First-principles data

We ran r²SCAN+rVV10 on tetragonal SrAl₄ [I4/mmm, No. 139] and found that its magnetization M is 0.00 μ_B/atom.